hybrid DFT (HSE06) gives Fe on Mg's site in MgO (Fm-3m) (charge +2, spin 2, about D4h symmetry, nucleus: Fe with 6 O at 1.90 to 2.09 Å, part of the defect and with the most spin) (remark: transition-metal guests' couplings missed their lab check; the orbital term is left out, and may be large) an isotropic ⁵⁷Fe hyperfine coupling a of -16.0 MHz and an axial ⁵⁷Fe hyperfine coupling b (A∥ = a + 2b) of 3.17 MHz.

hybrid DFT (HSE06) predicts that Fe_Ga–Liᵢ in β-gallium sesquioxide (C2/m) (charge +1, spin 5/2, on the Ga site with 6 O at a mean 2.00 Å, about C1 symmetry, nucleus: Fe with 6 O at 1.94 to 2.15 Å, part of the defect and with the most spin) (remark: transition-metal guests' couplings missed their lab check; the orbital term is left out, and may be large) has an isotropic ⁵⁷Fe hyperfine coupling a of -20.8 MHz and an axial ⁵⁷Fe hyperfine coupling b (A∥ = a + 2b) of 0.09 MHz.